At the optB86b-vdW level, IrCu2Al3 [#65] shows a density of states within about 0.2 eV of the Fermi level of 0.250 states/eV per atom.